First-principles data

reaction of SiBr₄ with CH₃CH₂OH to form SiBr₃OCH₂CH₃ and HBr in the gas phase; ωB97M-V//ωB97X-D3(BJ); Eckart tunneling factor at the highest transition state (100 °C): 1; Eckart tunneling factor at the highest transition state (200 °C): 1; Eckart tunneling factor at the highest transition state (300 °C): 1; Eckart tunneling factor at the highest transition state (400 °C): 1
amorphous Ga-Zn mixed oxide with a molar Ga-to-Zn ratio of 1:5, Zn atom (bonded to 4 O; 3.01 Å from the defect) at an O vacancy holding one H (charge -1; as H on metal; the missing O was bonded to 5 Zn; nearest metals Zn at 2.0 Å, Zn at 2.0 Å, Zn at 2.2 Å, Zn at 2.4 Å and Zn at 2.5 Å); HSE06 on r2SCAN geometries (remark: such values missed their lab check; a learned potential made the glass; it may ionize in a larger cell; metals trap two of the electrons, and in HSE06 such forms are almost never as stable as charge +1); quadrupole coupling C_Q of ⁶⁷Zn: 32.9 MHz
Mg_BV_N centre in freestanding single-layer hexagonal BN; DFT-HSE06 (remark: such sites, shapes and spins missed their lab check); net spin moment (charge -1): 1 μB; distance from the Mg atom to its nearest neighbour, N (charge -1): 1.94 Å; Bader charge of the Mg atom (charge -1): 1.41 e
shorted FeCAP made of (001)-oriented Pca21 Hf₀.₅Zr₀.₅O₂ and (111)-oriented, titanium-terminated TiN electrodes, 8 cation planes, ordered alloy model, TiN in the rock-salt structure strained to fit the film, abrupt interfaces with a single polar domain, P counted from cubic fluorite, top-interface first electrode plane with its metal swapped for Ru, polarized away from the top interface; HSE06 band edges on the r2SCAN+rVV10 line-up (remark: this method missed its lab check; the film became distorted at an interface); electron barrier (interface that the polarization points away from): 1.76 eV; electron barrier (interface that the polarization points toward): 0.79 eV; hole barrier (interface that the polarization points away from): 3.96 eV; hole barrier (interface that the polarization points toward): 4.94 eV
In-Ga-Zn oxide (amorphous, 3:1:2 metal atomic ratio), Zn atom (bonded to 4 O; 3.56 Å from the defect) at an O vacancy (charge 0; the missing O was bonded to 1 In and 2 Zn; nearest metals Zn at 1.7 Å, Zn at 1.8 Å, In at 1.8 Å, In at 3.2 Å and Ga at 3.5 Å); LAK on r2SCAN geometries (remark: such values missed their lab check; a learned potential made the glass); quadrupole coupling C_Q of ⁶⁷Zn: -31.2 MHz
cubic zinc selenide, Cr substituting for Zn, M_tot = 4 μ_B at q = 0, M_tot = 5 μ_B at q = -1; DFT-r2SCAN (remark: such values missed their lab check); emission width at 0 K (hole capture at charge -1): 0.13 eV
amorphous In-Zn oxide (In:Zn = 1:5), O atom (bonded to 1 In and 3 Zn at 1.93 to 2.15 Å), defect-free, quenched sample 5; LAK on r2SCAN geometries (remark: such values missed their lab check; a learned potential made the glass); quadrupole coupling C_Q of ¹⁷O: -2.33 MHz
single Ni adatom on Si(100)-(2×1), with one OH and one H on each dimer, and every OH on the same side of the row; rev-vdW-DF2 (remark: the same calculation in r2SCAN+rVV10 missed its lab check on barriers; it lies within the top layers, so is no ordinary adatom; the saddle lies beneath the surface); hopping diffusion barrier in the easiest direction: 0.628 eV
C-substituted m-phase ZrO₂ (P21/c) with an anion-site C fraction of 1.56% and a compensating O-vacancy fraction of 1.56%, no applied stress or strain, modeled with a Zr₃₂CO₆₂ cell; DFT-r2SCAN (remark: not checked against measurements); shortest edge of the pseudocubic cell: 5.164 Å; middle edge of the pseudocubic cell: 5.224 Å; longest edge of the pseudocubic cell: 5.343 Å
Si substituting for Ni at the metastable form of the coincidence interface of NiAl(110) with N-terminated wurtzite AlN(000-1), one solute per 0.93 nm² of interface, lattice-matched at 8:11 surface cells with a 12.4° twist, mismatch strain of 3.7% and -2.7% taken up by AlN; DFT-PBEsol (remark: not checked against measurements; an idealized interface, with no sites tried inside the AlN; the clean interface may be only metastable); segregation energy from a substitutional site in bulk NiAl (negative if bound) (most stable site): -2.57 eV
Q³ α-cristobalite SiO₂(101) surface (4.9 SiOH nm⁻²), band of the symmetric Ga-O stretch of OH bonded to Ga (mixed with the Ga-O stretch of O bonded to Ga and Si; one mode per cell) at the reacting site before the step Ga-O-H* + HfCl4 → Ga-O-HfCl3* + HCl (earlier: GaMe3 binds at O-H and loses Me as CH4, then H2O replaces the grafted group's Me with OH, releasing CH4 (twice)), lateral cell size 1.6 nm²; r2SCAN+rVV10 (remark: less sure, as it couples to atoms that were held); share of the named motion in the band: 48 %
reaction Ru(cyclo[CH2CHCHCHCHCH])* → Ru* + cyclo[CH2CHCHCHCHCH]* on Ru(0001) precovered with 3.9 CO per nm², simulation cell of 1.02 nm² in the surface plane; RPBE//rev-vdW-DF2 (remark: this method puts whole depositions too far uphill); reaction energy (each species adsorbed separately): 0.38 eV
ZnO (wurtzite), Sc content 12.5% of cation sites, compensating cation vacancies 6.25% of cation sites, fully relaxed, single Zn₃₉Sc₆O₄₈ SQS; DFT-r2SCAN (remark: not checked against measurements); longitudinal sound speed along c at open circuit: 5.76 km/s
In-Ga-Zn oxide (amorphous, 1:4:1 metal atomic ratio), O atom (bonded to 1 In, 2 Ga and 1 Zn at 1.86 to 2.31 Å), quenched sample no. 4, free of defects; r2SCAN with semicore states (remark: such values missed their lab check; a learned potential made the glass); quadrupole coupling C_Q of ¹⁷O: -3.47 MHz
Al(C5H5)Cl2* → Al(C5H5)Cl* + Cl* over Al/Ir-terminated IrAl(110); harmonic transition-state theory on optB88-vdW//rev-vdW-DF2 (remark: the same calculation in rev-vdW-DF2 missed its lab check on barriers; an adsorbate's ring lies on the surface, and has nearly left its metal; the saddle has no imaginary mode on a rigid slab); log10 of the forward rate constant in s⁻¹ (200 °C): 8.2; log10 of the forward rate constant in s⁻¹ (300 °C): 8.9; log10 of the forward rate constant in s⁻¹ (400 °C): 9.5; log10 of the backward rate constant in s⁻¹ (300 °C, per site at unit coverages): 9.0
In-Ga-Zn oxide (amorphous, 2:1:2 metal atomic ratio), O atom (bonded to 2 Ga and 1 Zn; 3.01 Å from the defect) at interstitial H (charge -1; as H on metal; nearest metals Zn at 1.6 Å, In at 1.9 Å, Ga at 3.4 Å, Zn at 3.5 Å and Zn at 3.5 Å); DFT-r2SCAN (remark: not checked against measurements; a learned potential made the glass; usually not the lowest form at this charge; without the cell's charged background, about 0.2 eV higher per unit of positive charge; with the core hole its sign may differ); initial-state O 1s binding-energy shift (relative to its element's mean in the defect-free film): -0.03 eV; initial-state O 1s binding-energy shift (relative to the same atom without the defect): 0.11 eV
NH₂/NH-terminated β-Si₃N₄(0001) (6.0 and 6.0 nm⁻², respectively), reaction Ga-N-H* + AlCl3 → Ga-N-AlCl2* + HCl (next cycle's ligand exchange; following N-H* + GaMe3 → N-GaMe2* + CH4 and then N-GaMe2* + NH3 → N-GaMe(NH2)* + CH4 and then N-GaMe(NH2)* + NH3 → N-Ga(NH2)2* + CH4; the grafted Ga is bonded to one N and one NH2 of the surface), periodic cell with a 1.50 nm² cross section; RPBE//r2SCAN+rVV10 (remark: not checked against measurements); adsorption energy before reaction (negative if bound): -1.43 eV; reaction energy (from the separated reactants to the separated products, at the best site found): -0.55 eV
non-crystalline ZnSnO₃, reaction Zn-O + H2 → Zn-H + H-O of one molecule with one Zn-O bond, one low-TS site: 2 Å Zn–O bond, target Zn with 4 O nearest neighbours, departing O with 1 Zn and 2 Sn nearest neighbours at angles of 102° and 117° to the bond, after reaction (product); r2SCAN+rVV10 (remark: a learned potential made the glass; other bonds change too; reducing the cations instead may be far more favourable); Bader charge of the attacked Zn: 1.13 e; Bader charge of the leaving O: -1.30 e; Bader charge of the molecule's attacking H: -0.31 e; Bader charge of the transferred H: 0.57 e
bare monoclinic ZrO2(-111), Br atom (bonded to 2 Zr of the surface) of reacted Br2 (split into Br (on Zr) and Br (on O and Zr)), coverage 0.75 per nm²; r2SCAN+rVV10 (remark: other products may be lower); shortest bond length Br-Zr (to the surface): 2.85 Å; longest bond length Br-Zr (to the surface): 3.10 Å; height above the adsorbate-free surface's top heavy atom: 1.2 Å
amorphous Ga-Zn oxide (Ga:Zn = 1:1), O atom (bonded to 2 Ga and 1 Zn; 3.35 Å from the defect) at an O vacancy (charge 0; the missing O was bonded to 3 Ga; nearest metals Ga at 1.5 Å, Ga at 1.9 Å, Ga at 2.1 Å, Zn at 3.2 Å and Zn at 3.6 Å); DFT-r2SCAN (remark: such values missed their lab check; a learned potential made the glass; includes a lasting rearrangement of the glass); quadrupole coupling C_Q of ¹⁷O: 4.34 MHz; field-gradient asymmetry η: 0.82
zinc-blende GeSi (F-43m), Sr substituting for Si, ordered structure, neutral defect, Sr relaxed off-site, resembling an interstitial–vacancy pair; DFT-r2SCAN (remark: rough, as its electronic state depends on the k-points); distance from Sr to Ge (the 2 nearest Ge among the neighbors of Sr and of its starting site): 2.85 Å; distance from Sr to Ge (the 3rd to 4th nearest Ge among the neighbors of Sr and of its starting site): 2.99 Å
In-Ga-Zn oxide (amorphous, 1:3:2 metal atomic ratio), Ga atom (with a share of the trapped electrons; neighbours O at 1.87, 1.92 and 1.93 Å; nearest metal Ga at 2.50 Å; 1.6 Å from the defect) at an O vacancy with one H 2.2 Å away (charge -1; as H on metal; the missing O was bonded to 3 Ga; the metals nearest to the vacant site are Ga at 1.6 Å, Ga at 1.6 Å, Ga at 2.5 Å, Ga at 3.2 Å and Ga at 3.3 Å); DFT-r2SCAN (remark: such values missed their lab check; a learned potential made the glass; metals trap two of the electrons, and in HSE06 such forms are almost never as stable as charge +1); quadrupole coupling C_Q of ⁷¹Ga: -21.5 MHz; field-gradient asymmetry η: 0.64
an O vacancy near the interface of amorphous ZrO2 on amorphous Al2O3, 5.4 Å into the amorphous ZrO2 from interface 1; DFT-HSE06 (remark: one site in one model; a metastable level; this method missed its lab check); transition level above valence band of amorphous ZrO2 (+1/0): 4.01 eV
amorphous Ga-Zn oxide (Ga:Zn = 2:1), O atom (neighbours Ga at 1.83 Å (which has 4 O), Ga at 1.86 Å (4 O), Zn at 1.89 Å (4 O)), defect-free, quenched sample 5, 1 eV broadening, energy scale calibrated to ZnO's measured peak; LAK with a full core hole on r2SCAN geometries (remark: not checked against measurements; a learned potential made the glass); peak cross-section of the O K-edge absorption (1st of 3 peaks): 1.33 Mb; peak cross-section of the O K-edge absorption (2nd of 3 peaks): 1.22 Mb; peak cross-section of the O K-edge absorption (3rd of 3 peaks): 0.45 Mb